Calculated properties

[DFT-r2SCAN] Ni3Si (Pm-3m), Ni_i defect (remark: not checked against measurements; uses lower magnetic states in which it wasn't relaxed): migration volume = 0.6 Å³, Vineyard attempt frequency = 2.0 THz, magnitude of the saddle's imaginary frequency = 2.2 THz
[detailed balance with unit sticking on r2SCAN+rVV10//rev-vdW-DF2] Zn(C2H5)F/Rh(111) adsorption system (remark: the same calculation in rev-vdW-DF2 missed its lab check on binding energies; some starts fell apart, so it may be short-lived; the slab's lower magnetic state isn't used): log10 of the desorption rate constant in s⁻¹ (200 °C) = -1.9, log10 of the desorption rate constant in s⁻¹ (300 °C) = 1.2, log10 of the desorption rate constant in s⁻¹ (400 °C) = 3.3